Computed values

C1 Mn1 N2 in I-42d by DFT-r2SCAN → computed minimum direct band gap 1.64 eV
Sr3MnV2O8 in Pmc21 by DFT-r2SCAN → cell volume per atom 12.5 Å³ per atom